First-principles data

Within DFT (r2SCAN), Sc diffusing by the vacancy mechanism in zirconium (Zr) (P6_3/mmc, #194) (on the Zr sublattice, in a pair with one Zr vacancy) is found to have a magnetic moment of Sc in the lowest-energy state of 0 μB, a relaxation volume in the lowest-energy state of -9.7 Å3 and a closest Sc-Zr contact in the lowest-energy structure of 3.18 Å.